Simulation summary

crystal  symmetry  measured  method  remark  formation energy [eV/atom]
Y2Mn3FeAl4C2  Fmmm  -  AM05  doubtful: it includes the strain energy of another functional's geometry  -0.36
MgCd$_6$SeTe$_6$  R3m, No. 160  -  TM  doubtful: it includes the strain energy of another functional's geometry  -0.44
MgPb$_3$S$_4$  P3m1, No. 156  -  DFT-HSE06  -  -0.66
BiScSeTe$_2$  R$\bar{3}$m, No. 166  -  SevenNet-l3i5 (machine-learned potential)  doubtful: it includes the strain energy of another functional's geometry  -0.81
HfSc3Ta4Ga4  I4mm  -  PET-OMat-S (machine-learned potential)  -  -0.36
PdNiCu$_4$  P4/mmm, No. 123  -  DFT (LDA)  -  -0.02
NaGaIn2I6  R-3  -  r2SCAN+SOC  -  -0.77
HfZrTiSSe5  P1  -  optB86b-vdW  doubtful: it includes the strain energy of another functional's geometry  -1.34
AgBSeS  Cc  -  DFT-HSE06  doubtful: it relaxed to a cell whose proportions differ from the given one's by over 8%  -0.25
NaCdSb  P6$_3$/mmc, No. 194  -  DFT-PBEsol  -  -0.25
Sn2TaSe4Te2  C2/m  -  DFT-r2SCAN  -  -0.43
RaAuSF  P4/nmm, No. 129  -  DFT-PBEsol  -  -1.84
Ca2La2Ir3RuSn4  Fmm2  -  DFT-r2SCAN  -  -0.64
Mg$_2$AsH  R$\bar{3}$m, No. 166  -  TM  -  -0.38
ordered Ga$_{0.75}$Al$_{0.25}$P$_{0.25}$As$_{0.75}$  P3m1, No. 156  -  SevenNet-l3i5 (machine-learned potential)  -  -0.39
Ta$_5$ZrC$_3$  P3m1, No. 156  -  r2SCAN+D3(BJ)-ATM  -  -0.71
Zr$_2$TiTe$_6$  P$\bar{3}$m1, No. 164  -  rVV10  -  -0.77
CsNbBr6  R-3m  -  DFT-r2SCAN  -  -1.44
Ba$_2$SrZnS$_4$  Cmmm, No. 65  -  PET-OMat-S (machine-learned potential)  -  -1.51
Ga2ZnGeN4  I-4  -  DFT-HSE06  -  -0.38
Ti$_2$Ni  I4/mmm, No. 139  Ti2Ni (Fd-3m): formation enthalpy -20 kcal/mol (298 K)  DFT (LDA)  -  -0.33
KBiS$_2$  P$\bar{3}$m1, No. 164  -  DFT-PBEsol  -  -0.80
RaSrSe$_2$  R$\bar{3}$m, No. 166  -  DFT-HSE06  -  -2.17
Ti$_3$Au  P4/mmm, No. 123  -  rMS-RPBEl  -  -0.29
TaTiW$_3$  I4mm, No. 107  -  rMS-RPBEl  doubtful: it includes the strain energy of another functional's geometry  -0.05
ordered LiMg$_{0.5}$Cd$_{0.5}$P  P$\bar{4}$m2, No. 115  -  LAK  -  -0.71
K$_2$VBr$_3$F  Immm, No. 71  -  r2SCAN+D3(BJ)-ATM  not the ground state  -2.14
InAl2As2Sb  Cm  -  r2SCAN+SOC  -  -0.40
SrIn$_2$P$_2$  R$\bar{3}$m, No. 166  -  vdW-DF-cx  doubtful: it includes the strain energy of another functional's geometry  -0.62
CaCdH2O2F2  Pm  -  DFT (LDA)  -  -2.31
Mg$_4$ZnCd$_3$Hg$_4$  P$\bar{4}$3m, No. 215  -  DFT-HSE06  -  -0.01
Na$_2$SrI$_4$  C2/m, No. 12  -  MS1  -  -1.63